Computed values

harmonic transition-state theory on optB88-vdW//rev-vdW-DF2 run on reaction NH* + O* → OH* + N* on Si-terminated C49-TiSi2(021) (axes a < c < b) (remark: the same calculation in rev-vdW-DF2 missed its lab check on barriers; the barrier may be too low, as DFT didn't follow the whole path) finished: log10 of the forward rate constant in s⁻¹ at 200 °C, per site at unit coverages = 1.3, log10 of the forward rate constant in s⁻¹ at 300 °C, per site at unit coverages = 3.4, log10 of the forward rate constant in s⁻¹ at 400 °C, per site at unit coverages = 4.8, log10 of the reverse rate constant in s⁻¹ at 300 °C, per site at unit coverages = 6.4
r2SCAN on r2SCAN+rVV10 geometries run on uncovered (111) face of rhodium, C atom (bonded to 3 H and Si; one of 3 alike) of intact adsorbed SiMe3Cl, 1.01 nm⁻² coverage (remark: at best metastable, as a reacted form is lower) finished: net Bader charge of the carbon atom in the ground state = -0.78 e, max–min spread in initial-state C 1s chemical shifts among like atoms = 0.15 eV
r2SCAN+rVV10 run on HfO2 (polar orthorhombic Pca2₁) doped with Y on 6.25% of the cation sublattice and charge-balanced by vacancies on 1.56% of O sites, (111) film, -3% biaxial strain, one Hf30Y2O63 SQS finished: Q_Bader(Y), mean = 2.23 e, Q_Bader(Hf), mean = 2.72 e, Q_Bader(O), mean = -1.36 e
HSE06 hybrid DFT run on Si, O_Si center, ground-state structure at each charge state q finished: formation enthalpy change ΔHf of the defect (q = +1, EF = E_VBM) at +1.5% hydrostatic volumetric strain = 36 meV, strain-induced shift in formation energy for the lowest-energy defect orientation, uniaxial stress along [110], +1% strain, q = +1, EF = E_VBM = 19 meV
r2SCAN-D4/SMD//B3LYP-D4 with no outer waters run on the aqueous conversion of [Ce(HO2)(H2O)6]²⁺ (distorted square antiprismatic, doublet, ligand bound by 1 O and 1 OH, protonated at coordinated O) to [Ce(HO2)(H2O)7]²⁺ (capped square antiprismatic, doublet, ligand bound by 1 O and 1 OH, protonated at coordinated O), balanced by liquid water; ligand, in any protonation state: peroxide (remark: not checked against measurements; Ce's f orbital was held fixed, which can move it by several kJ/mol) finished: Gibbs energy change under standard-state conditions at 25 °C = -1.3 kJ mol⁻¹
optB88-vdW//rev-vdW-DF2 run on Al(CH3)Cl2/Mo(321) (remark: the same calculation in rev-vdW-DF2 missed its lab check; some starts fell apart, so it may be short-lived) finished: adsorption energy E_ads (negative = bound) = -3.03 eV, energy of formation from Al(s), CH4(g), HCl(g) and H2(g) = -4.81 eV
ωB97X-D3(BJ) run on complex formed between RhH(CO)4 and OH prior to the gas-phase abstraction yielding Rh(CO)4 and H2O, spin doublet finished: S − S(separated reactants) at 298 K and 1 bar = -107.2 J/(mol K), length of the extra rhodium-oxygen bond connecting the two reaction partners = 2.40 Å, Rh–O Mayer BO (additional inter-reactant bond) = 0.47, net charge of the first reactant fragment from Hirshfeld population analysis = 0.31 e, net unpaired spin population on the atoms from the first reactant = 0.56
DFT (PBEsol) run on AuCaCd (Pnma), after r2SCAN structural relaxation, unit cell with b < a < c finished: ρλ along the a axis at constant λ = 18.7 ×10⁻¹⁶ Ω m², (ρ₀λ)_b, constant mean free path = 14.2 ×10⁻¹⁶ Ω m², resistivity–mean free path product for transport along c, constant-λ approximation = 17.9 ×10⁻¹⁶ Ω m², ratio λ/⟨σ⟩ of mean free path to direction-averaged conductivity (constant λ) = 16.7 ×10⁻¹⁶ Ω m²
transition-state theory on HSE06-D3(BJ)//r2SCAN+rVV10 run on amorphous SiO2 with 4.1 Si-CH3 per nm², MoOCl4 adsorbed, 1.45 nm² cell, gas at 10 Pa (remark: not checked against measurements; one patch of a glass that a learned potential made; the slab may have a lower form) finished: log10(θ) at adsorption-desorption equilibrium for the intact molecule, 250 °C, reactions ignored = -5.8
r2SCAN-D4//ωB97X-D3(BJ) run on gas-phase dissociative electron attachment e⁻ + SnEt4 → SnEt3⁻ + C2H5 (remark: not checked against measurements) finished: thermochemical onset at 0 K = 0.87 eV
r2SCAN+rVV10 run on one adsorbed Ir atom at a B-type step (triangular microfacet) of Ir(111) with an alternating Ir–Al step edge (remark: this method missed its lab check on metal adatoms; the adatom is metastable, as it's lower once it enters or rearranges the surface; the added element's arrangement is assumed) finished: atomic adsorption energy at the ascending step edge, relative to the free atom (negative if bound) = -6.474 eV
ωB97X-D3(BJ) run on oxidative addition (OA) of gaseous HCl to gaseous Ir(acac)(CO) giving gaseous IrH(acac)Cl(CO), acac: acetylacetonate finished: ΔSr(T = 298 K, P = 1 bar) = -142.1 J/(mol K), ΔZPVE from reactants to products = 8.4 kJ mol⁻¹
r2SCAN meta-GGA run on amorphous oxide with a metal composition of In:Ga:Zn = 3:1:1, O atom (bonded to 1 In and 2 Ga; 3.27 Å from the defect) at an O vacancy holding one H (charge -1; as H on metal; the missing O was bonded to 3 In and 1 Ga; nearest metals Ga at 1.4 Å, In at 2.0 Å, In at 2.5 Å, In at 3.6 Å and Ga at 3.9 Å) (remark: not checked against measurements; a learned potential made the glass; metals trap two of the electrons, and in HSE06 such forms are almost never as stable as charge +1; without the cell's charged background, about 0.2 eV higher per unit of positive charge; with the core hole its sign may differ) finished: O 1s binding energy shift without final-state effects, relative to the O average in the defect-free film = 0.27 eV, defect-induced initial-state shift in the O 1s binding energy of the same atom = -0.32 eV
LAK on r2SCAN geometries run on amorphous oxide with a metal composition of In:Ga:Zn = 1:3:2, O atom (bonded to 2 In and 1 Ga; 3.83 Å from the defect) at an O vacancy holding one H (charge +1; as H on metal; the missing O was bonded to 1 In, 1 Ga and 1 Zn; nearest metals Zn at 1.8 Å, In at 2.2 Å, Ga at 2.7 Å, Zn at 3.3 Å and Zn at 3.7 Å) (remark: such values missed their lab check; a learned potential made the glass) finished: NQCC C_Q for ¹⁷O = 3.59 MHz
HSE06 hybrid DFT run on dangling orbital on arsenic back-bonded to one In and two Ga atoms close to where Al2O3 meets the In0.5Ga0.5As(110) surface, 1.0 Å into the In0.5Ga0.5As from interface 2, the lower (110) face of In0.5Ga0.5As against Al2O3, Fermi level at the VBM of In0.5Ga0.5As, against H2 molecules (remark: one site in one model; not checked against measurements) finished: formation energy starting from the H-saturated site, charge state q = 0 = 0.27 eV, formation energy starting from the H-saturated site, charge state q = -1 = 0.14 eV
r2SCAN+rVV10 run on wurtzite AlN:C,O (4.17% C and 4.17% O on an anion-site basis), no applied stress or strain, Al48C2N44O2 cell, mono-domain (remark: not checked against measurements) finished: stress-form piezoelectric constant (e33) = 1.59 C/m2, stress-form piezoelectric constant (e31) = -0.60 C/m2, stress-form piezoelectric constant (e15) = -0.30 C/m2, effective thin-film piezoelectric coefficient e31,f = -1.07 C/m2
HISS run on vacant O site near the boundary between non-crystalline HfO2 and non-crystalline Al2O3, 1.7 Å from interface 2 in a-HfO2, coordinated by 1 Al and 2 Hf (remark: one site in one model; includes a wider rearrangement of the stack; the carrier is trapped on other atoms nearby; not converged with the cell's size; a lower structure may be missing; the same calculation in HSE06 missed its lab check) finished: effective Hubbard correlation energy U of the defect at charge +1 = 0.83 eV
transition-state theory on optB88-vdW//r2SCAN+rVV10 run on clean (0001) facet of Ru, reaction Ru(C6H6)(chd) → C12H13Ru* + H* (by C-H scission; Ru(C6H6)(chd) = (benzene)(1,3-cyclohexadiene)ruthenium) at a full inhibitor layer of bis(dimethylamino)dimethylsilane (bound by SiMe2(NMe2)2 → SiC6H17N2* + ½ H2; 1.9 per nm²), less one molecule per cell,, A = 1.57 nm², P = 10 Pa (remark: not checked against measurements; a higher saddle may lie on the way; assumes that the H is carried off; with estimated vibrations) finished: lg(r_net / s⁻¹) per site, competing pathways excluded, T = 150 °C = 4.2, lg(r_net / s⁻¹) per site, competing pathways excluded, T = 250 °C = 4.2, lg(r_net / s⁻¹) per site, competing pathways excluded, T = 350 °C = 4.1
PBE0-D3(BJ)//ωB97X-D3(BJ) run on e + CoO2 → O + CoO+ + 2e (dissociative ionization, gas phase) (remark: not checked against measurements; a ground state's spin is unsure) finished: thermochemical onset at 0 K = 12.09 eV
DFT (PBEsol) run on individual Au adatom on monolayer graphene, not reacted with the substrate (remark: the same calculation in r2SCAN+rVV10 missed its lab check) finished: energy released on adsorbing a free atom from vacuum (positive if exothermic) = 0.41 eV
optB88-vdW//rev-vdW-DF2 run on P2Pd15 (R-3) (remark: not checked against measurements; counts from a falsely ferromagnetic state of an element) finished: enthalpy of formation (from solid Pd and black phosphorus) = -0.23 eV atom⁻¹
r2SCAN with HSE06 band edges run on YAG (Al5O12Y3) (Ia-3d), P_i center (remark: a lower state may be missing; the guest may have taken a host atom's site; the host's gap may be too narrow) finished: (-3/-1) charge transition level above the VBM = 5.54 eV, (-3/-1) charge transition level below the CBM = 0.71 eV
DFT-LDA run on wurtzite GaN with Ca on 4.17% of the cation sites and Si on 4.17% of the cation sites, stress-free, one quasi-random Ga44Ca2Si2N48 cell (remark: not checked against measurements) finished: k_t² = 1.9 %
r2SCAN+rVV10 run on clean (110)-oriented RuAl surface, P atom (bonded to 3 Cl, and to Ru of the surface) of intact adsorbed PCl3, 1.00 nm⁻² coverage (remark: at best metastable, as a reacted form is lower) finished: minimum P–Cl bond length = 2.07 Å, longest P–Cl bond length = 2.25 Å, d(P–Ru_surf) = 2.14 Å, height above the topmost non-hydrogen atom of the adsorbate-free surface = 2.2 Å